Simulation summary

* Cl-covered monoclinic HfO2(-111), 9.2 Cl atoms/nm², reaction Hf(dmae)* + Cl* + Hdmae(g) → Hf(dmae)2* + HCl(g) (dmae = 2-dimethylaminoethoxide) at a top Hf atom (originally bonded to 4 O and 3 Cl), periodic surface cell, 1.31 nm² in area: HSE06-D3(BJ)//r2SCAN+rVV10 (remark: not checked against measurements; includes the strain of a crowded layer; may include a rearrangement of the surface) reaction energy of the ligand's uptake -0.34 eV
* β-ZrF4(100), reaction Zr(NH3)* + NH3(g) → Zr(NH3)2* at a top Zr atom (originally bonded to 6 F), 1.54 nm² cell: RPBE//r2SCAN+rVV10 (remark: not checked against measurements) reaction energy of the ligand's uptake -0.32 eV
* α-AlF3 (01-12) surface with one additional AlF3 unit on it, reaction Al(NMe2)* + F* + Ga(NMe2)3(g) → Al(NMe2)2* + GaF(NMe2)2(g) at the added Al atom (originally bonded to 5 F), periodic surface cell, 1.92 nm² in area: HSE06-D3(BJ)//r2SCAN+rVV10 (remark: not checked against measurements) reaction energy of the ligand's uptake 0.09 eV
* surface-fluorinated α-Al2O3(0001), 10.2 F nm⁻², reaction Al(acac)* + F* + Hacac(g) → Al(acac)2* + HF(g) at a top Al atom (originally bonded to 3 F and 3 O), rebuilt surface structure, A_cell = 1.37 nm²: RPBE//r2SCAN+rVV10 (remark: not checked against measurements; crowded by its periodic images; the starting site has a lower form; the surface has many rebuilt forms, and lower ones may exist) reaction energy of the ligand's uptake 0.67 eV